Simulation summary

Task: estimate the GFN1-xTB (tight binding) result for Al2PAs (R3m).
Answer: bulk modulus 69 GPa

Task: estimate the PBEsol result for L12 TaCo₃ (+3% biaxial strain in the (111) plane, other dimensions held) (remark: doubtful).
Answer: energy relative to the unstrained cell 39.45 meV/atom

Q: What does PBE+D3(BJ) give for K3TeF (Pm-3m) (-2.4% biaxial strain in the (001) plane)?
A: The volume is 28 Å³ per atom.

Q: What does PBEsol give for TiNbCN (R3m) (on the lattice of ZrNbCN)?
A: The density of states within about 0.2 eV of the Fermi level is 0.395 states/eV per atom and the mean Fermi velocity is 5.589 10⁵ m/s.